Within HSE06, Sr3RuC4 (0 1 0) (space group C2/m, #12) (7.5 Å thick) is found to have a theoretical band gap of 0.00 eV.
Within PBEsol, CaTiF6 (space group C2/m, #12) is found to have a theoretical band gap of 4.89 eV.
Within HSE06, the (10-10) surface of ScTiSnN (space group P63mc) (13.7 Å film) is found to have a theoretical band gap of 0.00 eV.
Within HSE06, MgTeMoO6 (space group P2_12_12, #18) is found to have a theoretical band gap of 4.19 eV.
Within HSE06, Ru3CuAl2 (11-20) (space group P-3m1, #164) (4.2 Å thick) is found to have a theoretical band gap of 0.00 eV.
TaW2Mo (space group F-43m, #216) was studied in HLE17, where its theoretical band gap equals 0.00 eV.
Within PBEsol, Tl2Cu2SnSe4 (1 1 0) (space group Fmm2, #42) (4.0 Å thick) is found to have a theoretical band gap of 0.76 eV.
Within HSE12, InGa2Al2N5 (1 1 0) (space group I4mm, #107) (8.6 Å thick) is found to have a theoretical band gap of 2.25 eV.